DFT-HSE06 predicts that an iridium-on-zinc substitution in wurtzite zinc oxide (charge +2, spin 1/2, about Cs symmetry, nucleus: Ir with 5 O at 1.92 to 2.07 Å, part of the defect and with the most spin) (remark: transition-metal guests' couplings missed their lab check; sensitive to the k-mesh; rough, as it's sensitive to the k-mesh; the orbital term is left out, and may be large; the isotropic part lacks core polarization; in a test radical the isotropic part was over 25% off the all-electron value) has an anisotropic ¹⁹³Ir hyperfine constant b (A∥ = a + 2b) of -23.1 MHz.
DD-PBE0 on HSE06 geometries predicts that interstitial Ir in beta-Si3N4 (P63/m) (charge +1, spin 1, about S6 symmetry, nucleus: Ir with 6 N at 2.46 Å and 6 Si at 2.81 Å, part of the defect and with the most spin) (remark: transition-metal guests' couplings missed their lab check; the orbital term is left out, and may be large; the isotropic part lacks core polarization) has an anisotropic ¹⁹³Ir hyperfine constant b (A∥ = a + 2b) of -7.53 MHz.
DFT-HSE06 predicts that an iridium-on-aluminum substitution in α-alumina (charge -3, spin 1/2, about C1 symmetry, nucleus: Ir with 3 O at 1.98 to 2.25 Å, part of the defect and with the most spin) (remark: transition-metal guests' couplings missed their lab check; this charge is never the stable one; the orbital term is left out, and may be large; the isotropic part lacks core polarization; in a test radical the isotropic part was over 25% off the all-electron value) has an anisotropic ¹⁹³Ir hyperfine constant b (A∥ = a + 2b) of -14.9 MHz.